First-principles data

r²SCAN run on Y3Ni2Cu4 intermetallic in C2/m finished: density of states at the Fermi level = 0.69 per eV per atom